SiI₃OCH₃(ads) on HfSi(210) (Si-term., b < c < a) by rev-vdW-DF2 (remark: an adsorbate has partly split; some starts fell apart, so it may be short-lived) => shortest adsorbate-surface Si-Si bond length 2.78 Å, d_min(I–Hf), adsorbate I to surface Hf 2.84 Å, d_C–H of the adsorbed species 1.10 Å, d_C–O of the adsorbed species 1.43 Å, d_O–Si of the adsorbed species 1.65 Å, r_max(Si–I), adsorbate-internal bonds 3.12 Å